Simulation summary

Q: What does HSE06 give for Sb substituting for Sn (4-fold site) in Sr2Zn4GaSn3 (P-4m2) (1 in 12)?
A: The density of states within about 0.4 eV of the Fermi level is 0.195 states/eV per atom.

Q: What does rVV10 give for a sheet of Bi2Sb2S3Se3 (Pmc21) (1 layer)?
A: The mean electron effective mass is 0.15 m_e.

Task: estimate the BEEF-vdW result for an atomically thin sheet of PbO (lead(II) oxide) (Pnma) (layer count 2).
Answer: hole mass (harmonic mean over directions) 2.660 m_e

Task: estimate the LAK result for the (100) face of Cs2Te3 (Immm) (4.4 Å thick).
Answer: ionization energy 3.59 eV